Calculated properties

Crystal & Case & Method & Remark & Energy of two hydroxyls relative to the intact molecule [eV] \\
\hline
amorphous In2O3 after uptake of one water molecule (molecular, or dissociative to give two OH) & mean of void-adjacent sites & DFT-HSE06 & a learned potential made the glass; not checked against measurements, and a related check on crystals missed & -0.58 \\
one added water molecule (whole or as two hydroxyls) in amorphous In-Ga-Zn oxide (In:Ga:Zn = 1:2:1) & at a site beside a void where it rests at charge 0 as two hydroxyls, with O bonded to Ga at 1.83 Å, In at 2.09 Å, and O bonded to In at 2.13 Å, In at 2.28 Å & HISS & a learned potential made the glass; not checked against measurements, and a related check on crystals missed; one site in one model & -0.50 \\
H2O/2OH defect from one additional water molecule in reduced-density a-InGaZnO4 (4.75 g/cm³) & mean of void-adjacent sites & HISS & a learned potential made the glass; not checked against measurements, and a related check on crystals missed & -0.52 \\
one added water molecule (whole or as two hydroxyls) in amorphous In-Ga oxide (In:Ga = 3:1) & at a site beside a void where it rests at charge 0 as two hydroxyls, with O bonded to Ga at 1.94 Å, In at 2.18 Å, and O bonded to In at 2.21 Å, In at 2.23 Å & DD-PBE0 & a learned potential made the glass; not checked against measurements, and a related check on crystals missed; one site in one model & -1.01 \\
one added water molecule (whole or as two hydroxyls) in amorphous In-Zn oxide (In:Zn = 1:5) & at a site beside a void where it rests at charge 0 as two hydroxyls, with O bonded to Zn at 1.94 Å, Zn at 1.98 Å, Zn at 2.30 Å, and O bonded to Zn at 1.97 Å, Zn at 2.16 Å, Zn at 2.22 Å & HISS & a learned potential made the glass; not checked against measurements, and a related check on crystals missed; one site in one model & -1.14 \\
single H2O inserted into amorphous In-Ga-Zn oxide (2:3:1 cation ratio) as an intact molecule or an OH pair & at a site beside a void where it rests at charge 0 as two hydroxyls, with O bonded to Ga at 1.93 Å, In at 2.21 Å, and O bonded to Zn at 2.04 Å, In at 2.19 Å & DFT-HSE06 & a learned potential made the glass; not checked against measurements, and a related check on crystals missed; one site in one model & -0.98 \\
one added water molecule (whole or as two hydroxyls) in amorphous In-Zn oxide (In:Zn = 1:2) & at a site beside a void where it rests at charge 0 as two hydroxyls, with O bonded to Zn at 1.99 Å, In at 2.18 Å, In at 2.36 Å, and O bonded to In at 2.20 Å, In at 2.21 Å, Zn at 2.46 Å & DD-PBE0 & a learned potential made the glass; not checked against measurements, and a related check on crystals missed; one site in one model & -0.87 \\
single H2O inserted into amorphous In-Ga-Zn oxide (2:1:3 cation ratio) as an intact molecule or an OH pair & at a site beside a void where it rests at charge 0 as two hydroxyls, with O bonded to Zn at 2.08 Å, In at 2.20 Å, In at 2.30 Å, and O bonded to Zn at 2.00 Å, Zn at 2.01 Å, Zn at 2.31 Å & HSE06 (relaxed in HSE06) & a learned potential made the glass; not checked against measurements, and a related check on crystals missed; one site in one model; includes a lasting rearrangement of the glass & -0.47 \\
one added water molecule (whole or as two hydroxyls) in amorphous In-Ga oxide (In:Ga = 1:2) & at a site beside a void where it rests at charge 0 as two hydroxyls, with O bonded to In at 2.20 Å, In at 2.42 Å, In at 2.51 Å, and O bonded to Ga at 1.94 Å, Ga at 2.00 Å & DFT-r2SCAN & a learned potential made the glass; not checked against measurements, and a related check on crystals missed; one site in one model & -0.24 \\
one added water molecule (whole or as two hydroxyls) in amorphous Ga-Zn oxide (Ga:Zn = 2:1) & at a site beside a void where it rests at charge 0 as a whole molecule, with O bonded to Zn at 2.14 Å & DD-PBE0 & a learned potential made the glass; not checked against measurements, and a related check on crystals missed; one site in one model; includes a lasting rearrangement of the glass & -0.05 \\
one added water molecule (whole or as two hydroxyls) in amorphous In-Zn oxide (In:Zn = 1:1) & mean of void-adjacent sites & DFT-r2SCAN & a learned potential made the glass; not checked against measurements, and a related check on crystals missed & -0.65 \\
single H2O inserted into amorphous In-Ga-Zn oxide (1:3:2 cation ratio) as an intact molecule or an OH pair & at a site beside a void where it rests at charge 0 as two hydroxyls, with O bonded to Ga at 1.81 Å, Zn at 1.97 Å, and O bonded to Ga at 1.91 Å, Ga at 2.05 Å, Zn at 2.24 Å & HSE06 (relaxed in HSE06) & a learned potential made the glass; not checked against measurements, and a related check on crystals missed; one site in one model & -0.25 \\